{"compound": "Li2FeZrF8", "space_group": "I-4", "method": "PBE+U", "maximum atom-resolved spin moment [μB]": 3.800}
{"compound": "SrScFeO4", "space_group": "P212121", "method": "r²SCAN", "maximum atom-resolved spin moment [μB]": 3.980}
{"compound": "EuYPt", "space_group": "Pnma", "method": "PBE+U", "maximum atom-resolved spin moment [μB]": 6.780}
{"compound": "Ni3AsO4F3", "space_group": "R3", "method": "r²SCAN", "maximum atom-resolved spin moment [μB]": 1.710}
{"compound": "CuCrOS", "space_group": "Pm", "system": "+2.4% shear strain between [010] and [100]", "method": "GGA-PBEsol", "maximum atom-resolved spin moment [μB]": 2.707, "strain energy Es [meV atom⁻¹]": 1.271, "τ_shear [GPa]": 1.349}
{"compound": "MnZrO3", "space_group": "R-3", "method": "WC", "maximum atom-resolved spin moment [μB]": 4.471}
{"compound": "CeLaTa2Se2", "space_group": "P4mm", "system": "on the lattice of CeLaTa2Te2", "method": "DFT-LDA", "maximum atom-resolved spin moment [μB]": 0.000}
{"compound": "CdI2-type cobalt bromide", "expt.": "ordered moment = 2.86 μB (for Co, 4.2 K)", "method": "DFT-LDA", "maximum atom-resolved spin moment [μB]": 2.317, "VRH shear modulus G [GPa]": 15.61, "Hill Young's modulus EH [GPa]": 40.50, "elastic modulus C11 [GPa]": 77.69, "elastic modulus C12 [GPa]": 34.50, "elastic modulus C13 [GPa]": 16.22}